Crystal  Case  Method  Remark  Thermodynamic threshold (T = 0 K) [eV]
the gas-phase dissociative ionization e⁻ + Nb(NtBu)H2 → NbH2⁺ (rearranged) + NtBu + 2 e⁻  -  r2SCAN-D4//ωB97X-D3(BJ)  not checked against measurements  12.73
electron-impact cracking of IrO₂H gas to IrO₂⁺ + H + 2e⁻  -  PBE0-D3(BJ)//ωB97X-D3(BJ)  not checked against measurements  13.99
gas-phase ion-pair formation e⁻ + 4-MeOC6H4NH2 → C6H6N⁺ (SMILES Nc1cc[c]cc1) + OCH3⁻ + e⁻  parent molecule: 4-methoxyaniline  B2GP-PLYP-D3(BJ)//ωB97X-D3(BJ)  not checked against measurements  10.45
the gas-phase dissociative ionization e⁻ + TMDSO → CH3SiHOSiH(CH3)2 + CH3⁺ + 2 e⁻  parent molecule: 1,1,3,3-tetramethyldisiloxane  ωB97M-V//ωB97X-D3(BJ)  not checked against measurements  13.77
process e⁻ + Ta(OH) → Ta⁻ + OH (DEA, gas phase)  -  CCSD(T)//ωB97X-D3(BJ)  not checked against measurements; spin-contaminated; an atom's spin-orbit lowering may be too small  4.81
process AgCl(g) + e⁻ → Ag⁺(g) + Cl(g) + 2e⁻  -  PBE0-D3(BJ)//ωB97X-D3(BJ)  not checked against measurements  10.74
electron-impact cracking of CH₂ClBr gas to CH₂Br⁺ + Cl + 2e⁻  -  B2GP-PLYP-D3(BJ)//ωB97X-D3(BJ)  this method's mean absolute error is over its lab check's limit  11.86
reaction CoCl₂Br(g) + e⁻ → CoCl₂(g) + Br⁻(g)  -  B2GP-PLYP-D3(BJ)//ωB97X-D3(BJ)  not checked against measurements  -2.08
the gas-phase dissociative electron attachment e⁻ + Zn(CH2tBu)Cl → Zn(CH2tBu) + Cl⁻  -  ωB97M-V//ωB97X-D3(BJ)  not checked against measurements  1.11
gas-phase dissociative electron attachment e⁻ + Nb(O)Me → NbMe + O⁻  -  ωB97M-V//ωB97X-D3(BJ)  not checked against measurements; unsure, as CCSD(T) disagrees  6.01
gas-phase DI process e⁻ + CF₃CH=CF₂ → 2e⁻ + CF₂CHCF₂⁺ + F  parent molecule: 1,1,3,3,3-pentafluoropropene  B2GP-PLYP-D3(BJ)//ωB97X-D3(BJ)  this method's mean absolute error is over its lab check's limit  12.33
gas-phase dissociative ionization e⁻ + Si(iPr)F3 → Si(iPr)F2 + F⁺ + 2 e⁻  -  PBE0-D3(BJ)//ωB97X-D3(BJ)  not checked against measurements  24.17
dissociative electron attachment to gas-phase GaFI yielding GaI⁻ + F  -  ωB97M-V//ωB97X-D3(BJ)  not checked against measurements  2.74
gas-phase dissociative electron attachment e⁻ + YH(OMe)2 → Y(OMe)2⁻ + H  -  PBE0-D3(BJ)//ωB97X-D3(BJ)  not checked against measurements  2.05
gas-phase dissociative ionization e⁻ + GeCl4(NMe3) → GeCl4⁺ + NMe3 + 2 e⁻  -  r2SCAN-D4//ωB97X-D3(BJ)  not checked against measurements  11.32
the gas-phase dissociative electron attachment e⁻ + MoMe(CO)2 → Mo(CO)2 + CH3⁻  -  ωB97M-V//ωB97X-D3(BJ)  not checked against measurements; a ground state's spin is unsure  2.53
the gas-phase ion-pair formation e⁻ + CHClBr → CHBr⁺ + Cl⁻ + e⁻  -  PBE0-D3(BJ)//ωB97X-D3(BJ)  not checked against measurements  9.25
the gas-phase ion-pair formation e⁻ + GeMe3(vinyl) → GeMe3⁺ + C2H3⁻ + e⁻  -  CCSD(T)//ωB97X-D3(BJ)  not checked against measurements  9.50
reaction YF₂(g) + e⁻ → YF(g) + F⁻(g)  -  ωB97M-V//ωB97X-D3(BJ)  not checked against measurements  2.87
gas-phase ion-pair formation e⁻ + CF3C≡CF → CF3CC⁺ (rearranged) + F⁻ + e⁻  parent molecule: tetrafluoropropyne  ωB97M-V//ωB97X-D3(BJ)  not checked against measurements  12.26
gas-phase dissociative electron attachment e⁻ + BCl3(OMe2) → BCl3⁻ + Me2O  -  ωB97M-V//ωB97X-D3(BJ)  not checked against measurements  0.14
gas-phase reaction e + VOCl₂ → VOCl + Cl⁺ + 2e  -  ωB97M-V//ωB97X-D3(BJ)  not checked against measurements  16.88
the gas-phase dissociative ionization e⁻ + TaH2F3 → TaHF3 + H⁺ + 2 e⁻  -  PBE0-D3(BJ)//ωB97X-D3(BJ)  not checked against measurements  16.36
the gas-phase dissociative electron attachment e⁻ + InMe3(NHMe2) → InMe3⁻ + HNMe2  -  ωB97M-V//ωB97X-D3(BJ)  not checked against measurements  0.60
EI fragmentation As(NH₂)₂ + e⁻ → [NH₂]⁺ + As(NH₂) + 2e⁻ (gas phase)  -  r2SCAN-D4//ωB97X-D3(BJ)  not checked against measurements; a ground state's spin is unsure  13.80
gas-phase dissociative ionization e⁻ + AlBr3(NCMe) → AlBr2(NCMe)⁺ + Br + 2 e⁻  NCMe: acetonitrile  ωB97M-V//ωB97X-D3(BJ)  not checked against measurements  10.09
gas-phase dissociative electron attachment e⁻ + GeMe2(vinyl) → GeMe(vinyl)⁻ + CH3  -  CCSD(T)//ωB97X-D3(BJ)  not checked against measurements  1.23
reaction InH₂(PH₃)(g) + e⁻ → InH(PH₃)(g) + H⁻(g)  -  r2SCAN-D4//ωB97X-D3(BJ)  not checked against measurements  1.02
the gas-phase dissociative ionization e⁻ + SiMe2(iPr) → SiMe2⁺ + iPr + 2 e⁻  -  ωB97M-V//ωB97X-D3(BJ)  not checked against measurements  9.97
gas-phase dissociative ionization e⁻ + SiMe3(acac) → SiMe3⁺ + acac + 2 e⁻  acac: acetylacetonato  B2GP-PLYP-D3(BJ)//ωB97X-D3(BJ)  not checked against measurements  10.44
electron-impact cracking of WO₂I₂ gas to WO₂I⁺ + I + 2e⁻  -  PBE0-D3(BJ)//ωB97X-D3(BJ)  not checked against measurements  12.36
gas-phase dissociative ionization e⁻ + PCl2(OSiMe3) → PCl(OSiMe3)⁺ + Cl + 2 e⁻  -  ωB97M-V//ωB97X-D3(BJ)  not checked against measurements  10.57